Formula; Symmetry; System; Functional; Result
lithium zinc germanate; C2/m, no. 12; -; PBE+D3; electron effective mass m* 0.40 m0
ZrTiPt2Te8; P2/m; Bi substituting for Te (site 2 of 4), 12.5% Bi; r²SCAN+D3(BJ); "cell parameter a 6.900 Å; lattice constant b 3.969 Å; length of lattice vector c 12.02 Å; average distance from the dopant site to its 3 nearest neighbors 2.771 Å; relative variation of the volume per atom 0.842 %"